Nb4PTe4 (space group Pbam); r2SCAN+rVV10; magnetic moment per atom: 0.00 μ_B/atom
V3NbO10 (space group Pc); r2SCAN+U; magnetic moment per atom: 0.00 μ_B/atom
Sc4CON2 (space group R-3m); r²SCAN; magnetic moment per atom: 0.00 μ_B/atom
Bi2O3 (space group Iba2); r2SCAN+rVV10; magnetic moment per atom: 0.00 μ_B/atom
Pt5Te4 (space group P21/c); r²SCAN; magnetic moment per atom: 0.00 μ_B/atom
Al3In2As5 (space group C2); r2SCANh; magnetic moment per atom: 0.00 μ_B/atom
TiGeTe3 (space group R3m); r2SCAN+D4 (remark: the magnetic order is undecided); magnetic moment per atom: 0.02 μ_B/atom
Be2CaAs2 (space group P-3m1); r²SCAN; magnetic moment per atom: 0.00 μ_B/atom
ZnGa6Hf8N8S2Br4 (space group P-3); r2SCAN+rVV10; magnetic moment per atom: 0.00 μ_B/atom
(BF3)(CF4)2(ClO2F) (space group P1); r2SCAN+rVV10; magnetic moment per atom: 0.00 μ_B/atom
SnGa2CdP4 (space group I-42m); HSE06+D3; magnetic moment per atom: 0.00 μ_B/atom
InGeAsSe (space group R3m); HSE06+D3; magnetic moment per atom: 0.00 μ_B/atom
BiAsO4 (space group P21/m); r2SCAN+rVV10; magnetic moment per atom: 0.00 μ_B/atom
Ti12ZnMgLi2N16 (space group P4/mmm); r²SCAN; magnetic moment per atom: 0.00 μ_B/atom
AlLiSiS4 (space group C2221); r2SCAN+rVV10; magnetic moment per atom: 0.00 μ_B/atom
Al3La4 (space group P6/mmm); r²SCAN; magnetic moment per atom: 0.00 μ_B/atom
SnCu2Se2Br2 (space group R-3m); r²SCAN; magnetic moment per atom: 0.00 μ_B/atom
SnOsRuZr (space group F-43m); r2SCAN+rVV10; magnetic moment per atom: 0.00 μ_B/atom
SrSi2 (space group P-3m1); r²SCAN; magnetic moment per atom: 0.00 μ_B/atom
GaZnYLaGeAsO2 (space group R3m); r²SCAN; magnetic moment per atom: 0.00 μ_B/atom
Ge4SiTe5 (space group R3m); r2SCAN+rVV10; magnetic moment per atom: 0.00 μ_B/atom
Zn7Cr (space group Fm-3m); r²SCAN; magnetic moment per atom: 0.00 μ_B/atom
MoRb3O4 (space group P21/c); r2SCAN+U (remark: the magnetic order is undecided); magnetic moment per atom: 0.12 μ_B/atom
Zr4Hf11C8 (space group P3m1); r²SCAN (remark: the magnetic order is undecided); magnetic moment per atom: 0.02 μ_B/atom